DFT results

## 4H-SiC (space group P63mc), interstitial C, 4H polytype, charge +1, spin 1/2, about C1 symmetry, nucleus: C with 4 Si at 1.84 to 1.89 Å, 2.79 Å from the atom with the most spin
r²SCAN on HSE06 geometries results
site spin magnetisation (Voronoi-cell integration): 0.036 electrons

## diamond cubic Si (space group Fd-3m), In on Si's site next to interstitial Fe, charge +1, spin 2, about Cs symmetry, nucleus: Si with 3 Si at 2.34 to 2.38 Å, 1 Fe at 2.41 Å and 1 In at 2.65 Å, 2.41 Å from the atom with the most spin, mean of 2 alike
r²SCAN on HSE06 geometries results
site spin magnetisation (Voronoi-cell integration): 0.139 electrons

## monoclinic HfO2, zirconium substitutional on hafnium, charge -1, spin 1/2, about C1 symmetry, nucleus: Zr with 7 O at 2.11 to 2.30 Å, part of the defect and with the most spin
PBEsol on HSE06 geometries results
site spin magnetisation (Voronoi-cell integration): 0.316 electrons

## beta-Si3N4 (space group P6_3/m), complex formed by an oxygen substitutional on nitrogen and a phosphorus substitutional on silicon, charge +1, spin 1/2, on the N site with 3 Si at a mean 1.73 Å, about Cs symmetry, nucleus: Si with 4 N at 1.72 to 1.78 Å, 3.07 Å from the atom with the most spin, mean of 2 alike
PBEsol on HSE06 geometries results
remark: this charge is never the stable one
site spin magnetisation (Voronoi-cell integration): 0.009 electrons